Formula; Method; Remark; Thermochemical threshold at 0 K [eV]
electron ionization of gaseous RuF(CO)2 with neutral loss of RuF(CO) to leave CO⁺ and 2 free electrons; B2GP-PLYP-D3(BJ)//ωB97X-D3(BJ); not checked against measurements; 16.48
electron ionization of gaseous GaH(AsH3) with neutral loss of GaH to leave AsH3⁺ and 2 free electrons; B2GP-PLYP-D3(BJ)//ωB97X-D3(BJ); not checked against measurements; 9.87
polar dissociation of an isolated ReO3F molecule to ReO3⁺ and F⁻ by electron impact; ωB97M-V//ωB97X-D3(BJ); not checked against measurements; 12.76
gas-phase ion-pair formation e⁻ + BH2(NEt2) → BH2⁻ + NEt2⁺ (rearranged) + e⁻; CCSD(T)//ωB97X-D3(BJ); "not checked against measurements; a ground state's spin is unsure"; 10.48